crystal, theory, remark, reaction energy (each species adsorbed separately) [eV]
C2H5* + O* → CH3CH* + OH* step on the (111) surface of Ni, rev-vdW-DF2, not checked against measurements, -0.05